DFT results

rhombohedral HfSc2MgO6 [R3, No. 146] / SevenNet-0 (machine-learned potential) (remark: without LO-TO splitting) / highest optical phonon frequency at Γ: 639 cm⁻¹
tetragonal PtNi3Fe2 [P4/mmm, No. 123] / DFT-PBEsol / V/N: 11.6 Å^3/atom
tetragonal Zn4O3S [I-42m, No. 121], under 12 GPa pressure / hybrid DFT (HSE06) / theoretical min. direct gap: 2.529 eV
orthorhombic ordered Ta0.25Nb0.75As0.25Sb0.75 [Pmm2, No. 25] / hybrid DFT (HSE06) / theoretical E_gap: 0.00 eV